Crystal  Space group  Method  Remark  E_form [eV/atom]
Cd2Hg2Mg3Zn3Se10  Pm, No. 6  vdW-DF3-opt2  doubtful: it includes the strain energy of another functional's geometry  -0.74
FeCu4Pd4  I4/mmm  SevenNet-0 (machine-learned potential)  -  -0.04
Pt5Ni4Cu  P4/mmm, No. 123  HSE06  doubtful: it includes the strain energy of another functional's geometry  -0.32
TiSe2 (titanium(IV) selenide)  Fd-3m, No. 227  r2SCAN+SOC  doubtful: it includes the strain energy of another functional's geometry  -1.28
Ti4GeSi  P4/mcc, No. 124  HSE06  doubtful: it includes the strain energy of another functional's geometry  -0.69
Ba2LaAg6  P6/mmm, No. 191  PBEsol  -  -0.22
Ta8B3P  P422, No. 89  PBEsol  -  -0.62
CsKSc2Te4  C2/m, No. 12  BLYP  doubtful: it includes the strain energy of another functional's geometry  -1.37
Y4Pd2Ag  R-3m, No. 166  PBEsol  -  -0.53
PdCuZnAl  F-43m  PET-OMat-S (machine-learned potential)  -  -0.44
GaAlSe3  Cmc21  PBEsol+D3(BJ)  doubtful: it includes the strain energy of another functional's geometry  -0.59
MnCo4Al5  P4/mmm  optPBE-vdW  doubtful: it includes the strain energy of another functional's geometry  -0.53
Fr2RbSb  P63/mmc, No. 194  mBEEF  doubtful: it includes the strain energy of another functional's geometry  -0.40
VRu3Si2  P4/mmm  r2SCAN  doubtful: it includes the strain energy of another functional's geometry  -0.58
Rb2AgRhCl6  Fm-3m, No. 225  PET-OMat-S (machine-learned potential)  -  -1.31
zircon-type ytterbium vanadate  -  HSE06  doubtful: it includes the strain energy of another functional's geometry  -2.70
AgCd2GaS4  I-42m  HSE06  -  -0.72
Cs2KLi3Se3O12  Imm2  HSE06  -  -1.46
orthorhombic CuGeO3  Pmma  MACE-MPA-0 (machine-learned potential)  doubtful: it includes the strain energy of another functional's geometry  -1.31
LiCaAs  P4/nmm, No. 129  PBEsol  -  -1.06
Pt5Au  P4/mmm, No. 123  TM  doubtful: it includes the strain energy of another functional's geometry  0.03
Ca2Cu2PAs  P-6m2, No. 187  PBEsol  -  -0.86
Sr5O4  I4/m, No. 87  SevenNet-0 (machine-learned potential)  -  -2.34
AuBiAs  P213, No. 198  BEEF-vdW  doubtful: it includes the strain energy of another functional's geometry  0.07
Pb5SSe3Te  I4mm, No. 107  PET-OMat-S (machine-learned potential)  -  -0.51
RbCdBiBrCl5  P1, No. 1  HSE06  -  -1.33
CsCl2  I4/mmm  r2SCAN  -  -1.58
Na3LiPo4Se4S4  C222  HSE06  doubtful: it includes the strain energy of another functional's geometry  -0.50
SrRh2Bi2  P21/m, No. 11  PBEsol  -  -0.43
Mg4SnTe4Se  Cm, No. 8  PBEsol  -  -0.70
Au3In  Pmmn  optB88-vdW  doubtful: it includes the strain energy of another functional's geometry  -0.10
HgZn4S3Se2  Imm2  LDA  -  -0.70